Simulation summary

Crystal, Symmetry, Case, Theory, Remark, Result
CoGeO3, R32, -, HSE06, -, computed energy band gap 2.98 eV
MgHg₄SeTe₄, #160, -, PET-OMat-S+D3(BJ) (machine-learned potential), -, G_VRH 10.90 GPa; Young's modulus (Voigt–Reuss–Hill average) 29.95 GPa; elastic stiffness coefficient c11 60.48 GPa; elastic stiffness coefficient c12 31.30 GPa; elastic stiffness coefficient c13 27.93 GPa; elastic stiffness coefficient c33 62.01 GPa
Pb₂HgSnS₄, #166, -, PBEsol, -, enthalpy of formation -0.41 eV per atom
Ti₅In₃, #65, using the Ti₅Mg₃ cell parameters, r2SCAN, -, mean nearest-neighbour distance 2.862 angstrom; avg. NN distance at the In site (12 neighbors) 2.987 angstrom
Ta₃W₂Mo, #65, -, PBEsol, -, length of lattice vector a 4.542 angstrom; b lattice parameter 13.57 angstrom; lattice parameter c 6.410 angstrom; density 16.92 g/cc; mean nearest-neighbour distance 2.769 angstrom
ZrRhPdPt, #47, -, HSE06, doubtful: it includes the strain energy of another functional's geometry, enthalpy of formation -1.05 eV per atom
IrCo4Ni3, P3m1, -, r2SCAN+rVV10, -, net magnetic moment μ 1.28 Bohr magnetons per atom
Hf₄GaGeB₂, #187, -, PET-MAD-S 1.6 (machine-learned potential), -, "elastic stiffness coefficient c44 96.93 GPa; isotropic Poisson ratio (VRH) 0.240; speed of sound (longitudinal, polycrystalline) 4.517 km s⁻¹; isotropic aggregate VS 2.643 km s⁻¹; Debye temperature from elastic constants 338.4 K"
Cs3MnCl5, I4/mcm, -, HSE06, -, cell volume per atom 36.7 Å³ per atom
Bi₂AsSeCl, #119, -, PET-OMat-S (machine-learned potential), without LO-TO splitting, maximum zone-center phonon frequency (no LO-TO splitting) 206 cm^-1
MgHg₂STe₂, #8, 2 GPa, PBEsol, -, cell volume per atom 29.3 Å³ per atom
PbZn₄S₅, #139, -, MACE-MPA-0 (machine-learned potential), -, lowest ω_opt(Γ) (< 0 if imaginary) -140.1 cm^-1
C23H6F10O2S2, P-1, -, LDA, doubtful, electron band mass 7.10 mₑ
NbRu₃O₈, #12, 10 GPa, r2SCAN, -, density of electronic states g(E) within roughly 0.4 eV on either side of the Fermi level 0.619 states/eV per atom
LuCo, #221, -, PBEsol, -, maximum spin magnetic moment on a single atom 0.421 Bohr magnetons; total-energy difference E − E_Cmcm 26.97 meV per atom
Ca₃Hg₂As₄, #12, -, r2SCAN+SOC, -, density of electronic states g(E) within roughly 0.2 eV on either side of the Fermi level 0.071 states/eV per atom